Computed values

Formula  Symmetry  System  Functional  Calculated smallest direct gap [eV]  experiment
PbS  P63mc, hexagonal  fixed PbSe cell  LC-ωPBE  4.869  unstrained PbS (rocksalt, Fm-3m): smallest direct gap = 0.41 eV (300 K, direct)
BaCdBiF  P4/nmm  -  PBE0  1.547  -
chalcopyrite CuBSe2  I-42d  -  WC  1.359  -
Ga4NP2As  Pmm2, orthorhombic  fixed Al4NP2As cell  hybrid DFT (HSE06)  1.081  -